hexagonal BaLaPt8B2 in P6/mmm, no. 191 by r²SCAN => average Bader volume of Ba 22.5 Å^3, average Bader volume of La 18.9 Å^3, average Bader volume of Pt 18.8 Å^3, average Bader volume of B 6.3 Å^3
orthorhombic CsSr2BiO5 in Immm, no. 71 by r²SCAN => O 2p orbital occupancy per atom 5.2, VBM-referenced center of mass of the occupied O 2p partial DOS -1.33 eV
orthorhombic ZrVP in Pnma, no. 62 by r²SCAN => G-modulus 115 GPa, Young modulus 286 GPa, Poisson's coefficient ν 0.24, density 6.27 g/cm³, bulk modulus 185 GPa, universal anisotropy index A^U 0.38
CuGaCrO4 in P4122 by r2SCAN+U => theoretical direct band gap 0.82 eV
rhombohedral Y2InP in R-3m, no. 166 by r2SCAN+rVV10 => PDOS(E_F) of yttrium 4d orbitals per eV per atom of Y 0.50, PDOS(E_F) of indium 5s orbitals per eV per atom of In 0.024, PDOS(E_F) of indium 5p orbitals per eV per atom of In 0.53, PDOS(E_F) of phosphorus 3p orbitals per eV per atom of P 0.075
tetragonal CaCd2F6 in P4_2/mnm, no. 136 by r²SCAN => VB1–VB2 splitting 0.00 eV
monoclinic C14H10Cl2Cu2N4 in P2_1/c, no. 14 by r2SCAN+rVV10 => G-modulus 5.5 GPa, Young modulus 14.9 GPa, Poisson's coefficient ν 0.35, density 2.10 g/cm³, bulk modulus 15.6 GPa, universal anisotropy index A^U 14
tetragonal ZrCo2Si2 in I4/mmm, no. 139 by r²SCAN => Fermi-level density of states 0.41 per eV per atom